{"compound": "EuRh2P2", "space_group": "I4/mmm, #139", "method": "r2SCAN", "absorptive part of the interband relative permittivity at 3 eV": 12, "absorptive part of the interband relative permittivity at 5 eV": 7.4}
{"compound": "LaPtAu", "space_group": "Imm2, #44", "method": "r2SCAN", "absorptive part of the interband relative permittivity at 3 eV": 16, "absorptive part of the interband relative permittivity at 5 eV": 8.1}
{"compound": "LaMg2AuSn", "space_group": "I4mm", "method": "r2SCAN", "absorptive part of the interband relative permittivity at 0.5 eV": 23, "absorptive part of the interband relative permittivity at 0.75 eV": 39, "absorptive part of the interband relative permittivity at 1 eV": 25, "absorptive part of the interband relative permittivity at 1.25 eV": 27, "absorptive part of the interband relative permittivity at 1.5 eV": 33, "absorptive part of the interband relative permittivity at 2 eV": 17}
{"compound": "Ca2Au6Zn3", "space_group": "R-3c", "method": "r2SCAN", "absorptive part of the interband relative permittivity at 3 eV": 5.2, "absorptive part of the interband relative permittivity at 5 eV": 5.6}